Calculated properties

intermetallic Pt₂Cu₃Au [P4/mmm, #123]
functional: DFT-r2SCAN
ε″ (interband, 3 eV): 11
ε″ (interband, 5 eV): 5.2

rubidium thallium silver chloride (Rb₂TlAgCl₆) [P2₁/c, #14]
functional: r²SCAN+rVV10
Rb 4p orbital occupancy per atom: 6.0
band center ε_4p − E_VBM of occupied Rb states: -9.54 eV
Tl 6s orbital occupancy per atom: 1.1
band center ε_6s − E_VBM of occupied Tl states: -6.52 eV
Tl 6p orbital occupancy per atom: 1.3
Ag 4d orbital occupancy per atom: 9.8

intermetallic CaSc₅In₆ [Immm, #71]
functional: DFT-r2SCAN
CIELAB lightness L*: 78
a* value: 0.00
CIELAB yellow-blue coordinate b*: -1
C*ab: 1

Fr₂Ga₂SeS₃ [P1, #1]
functional: r²SCAN+rVV10
NN Ga–S separation: 2.28 Å
NN Ga–Se separation: 2.41 Å
NN Fr–S separation: 3.65 Å